- Al₂NiPtCo₂ in P4mm: BEEF-vdW transverse acoustic velocity vT in polycrystalline form 2.978 km s⁻¹, θD^el 427.5 K
- Rb₄H₂O₂BrCl in Pm: SevenNet-0 (machine-learned potential) transverse acoustic velocity vT in polycrystalline form 1.494 km s⁻¹, θD^el 166.1 K
- SnCo₂Fe₈Si in I4/mmm: DFT (PBEsol) transverse acoustic velocity vT in polycrystalline form 3.223 km s⁻¹, θD^el 476.0 K
- GaPSSe₃ in P1: HSE06 hybrid DFT transverse acoustic velocity vT in polycrystalline form 1.956 km s⁻¹, θD^el 216.7 K